Computed values

CoOs<sub>3</sub> (space group Pm-3m, no. 221) | r²SCAN | theoretical density 19.90 g/cm3 | energy relative to competing phases 253 meV/atom | cohesive energy E<sub>c</sub> 7.02 eV per atom | DOS at E<sub>F</sub> 0.62 per eV per atom
Ba<sub>2</sub>INi<sub>2</sub> (space group R-3m, no. 166) | r²SCAN | theoretical density 5.67 g/cm3 | energy relative to competing phases 0 meV/atom | cohesive energy E<sub>c</sub> 3.57 eV per atom | DOS at E<sub>F</sub> 0.29 per eV per atom
Ir<sub>3</sub>Zn<sub>5</sub> (space group Cmmm, no. 65) | r²SCAN | theoretical density 13.84 g/cm3 | energy relative to competing phases 55 meV/atom | cohesive energy E<sub>c</sub> 3.82 eV per atom | DOS at E<sub>F</sub> 0.20 per eV per atom
SrSnTeO6 (space group P312) | r²SCAN | theoretical density 5.43 g/cm3 | energy relative to competing phases -28 meV/atom | cohesive energy E<sub>c</sub> 4.67 eV per atom
MgTiIn2 (space group P4/mmm) | PBEsol | theoretical density 6.40 g/cm3 | energy relative to competing phases 6 meV/atom | DOS at E<sub>F</sub> 0.43 per eV per atom
F<sub>2</sub>N<sub>5</sub>PS<sub>3</sub> (space group R3m, no. 160) | r2SCAN+rVV10 | theoretical density 2.29 g/cm3 | energy relative to competing phases 510 meV/atom | cohesive energy E<sub>c</sub> 3.72 eV per atom
AgCu (space group P4/mmm, no. 123) | r²SCAN | theoretical density 9.88 g/cm3 | energy relative to competing phases 123 meV/atom | cohesive energy E<sub>c</sub> 3.26 eV per atom | DOS at E<sub>F</sub> 0.27 per eV per atom [experimental value: AgCu (amorphous): density 9.75 g/cm³ (metallic glass)]
scheelite-type europium(II) molybdate | r2SCAN+U+rVV10 | theoretical density 6.42 g/cm3 | energy relative to competing phases -52 meV/atom | DOS at E<sub>F</sub> 0.58 per eV per atom
Mn<sub>6</sub>Si<sub>6</sub>Zr (space group P6/mmm, no. 191) | r²SCAN | theoretical density 5.80 g/cm3 | energy relative to competing phases 3 meV/atom | cohesive energy E<sub>c</sub> 4.52 eV per atom | DOS at E<sub>F</sub> 0.23 per eV per atom
EuNd<sub>2</sub>S<sub>4</sub> (space group I-42d, no. 122) | r2SCAN+rVV10 | theoretical density 5.96 g/cm3 | energy relative to competing phases -21 meV/atom
SiTa (space group Pnma, no. 62) | r²SCAN | theoretical density 11.45 g/cm3 | energy relative to competing phases 150 meV/atom | cohesive energy E<sub>c</sub> 6.74 eV per atom | DOS at E<sub>F</sub> 0.47 per eV per atom
CaCu<sub>2</sub>O<sub>2</sub> (space group P4<sub>1</sub>2<sub>1</sub>2, no. 92) | r²SCAN | theoretical density 4.73 g/cm3 | energy relative to competing phases 64 meV/atom | cohesive energy E<sub>c</sub> 4.66 eV per atom
Mg2ZnAs2 (space group P3m1) | r²SCAN | theoretical density 4.38 g/cm3 | energy relative to competing phases 9 meV/atom | cohesive energy E<sub>c</sub> 2.73 eV per atom
Ca<sub>2</sub>Cu<sub>3</sub>Ga<sub>6</sub> (space group P-62m, no. 189) | r2SCAN-L | theoretical density 5.66 g/cm3 | DOS at E<sub>F</sub> 0.35 per eV per atom
scheelite-type lead molybdate | r2SCAN+rVV10 | theoretical density 6.92 g/cm3 | energy relative to competing phases -95 meV/atom | cohesive energy E<sub>c</sub> 5.42 eV per atom [experimental value: density 6.95 g/cm³ (X-ray density)]
Ga<sub>2</sub>O<sub>9</sub>Y<sub>4</sub> (space group P2<sub>1</sub>/c, no. 14) | r2SCAN+rVV10 | theoretical density 5.09 g/cm3 | energy relative to competing phases 39 meV/atom | cohesive energy E<sub>c</sub> 6.60 eV per atom
Al<sub>2</sub>Co<sub>3</sub>Hf (space group P-3m1, no. 164) | r²SCAN | theoretical density 8.74 g/cm3 | energy relative to competing phases 40 meV/atom | cohesive energy E<sub>c</sub> 5.13 eV per atom | DOS at E<sub>F</sub> 0.26 per eV per atom
Mo2CdC (space group P63/mmc) | r²SCAN | theoretical density 9.05 g/cm3 | energy relative to competing phases 155 meV/atom | cohesive energy E<sub>c</sub> 4.93 eV per atom | DOS at E<sub>F</sub> 0.85 per eV per atom
La3ScSe6 (space group R-3) | r2SCAN+rVV10 | theoretical density 5.03 g/cm3 | energy relative to competing phases 91 meV/atom | cohesive energy E<sub>c</sub> 5.50 eV per atom
CuLi<sub>2</sub>O<sub>8</sub>W<sub>2</sub> (space group P-1, no. 2) | r2SCAN+U | theoretical density 6.85 g/cm3 | energy relative to competing phases -12 meV/atom
Ga<sub>3</sub>ZnZr<sub>4</sub> (space group Imm2, no. 44) | r²SCAN | theoretical density 6.92 g/cm3 | energy relative to competing phases 28 meV/atom | cohesive energy E<sub>c</sub> 4.69 eV per atom | DOS at E<sub>F</sub> 0.69 per eV per atom
S<sub>2</sub>ScTl (space group P6<sub>3</sub>/mmc, no. 194) | r2SCAN+rVV10 | theoretical density 5.70 g/cm3 | energy relative to competing phases -31 meV/atom | cohesive energy E<sub>c</sub> 4.77 eV per atom
Y5Ge4 (space group Cmce) | r²SCAN | theoretical density 5.57 g/cm3 | energy relative to competing phases 10 meV/atom | cohesive energy E<sub>c</sub> 5.01 eV per atom | DOS at E<sub>F</sub> 0.43 per eV per atom
Ga3AlN4 (space group Pmn21) | r²SCAN | theoretical density 5.45 g/cm3 | energy relative to competing phases 2 meV/atom | cohesive energy E<sub>c</sub> 4.80 eV per atom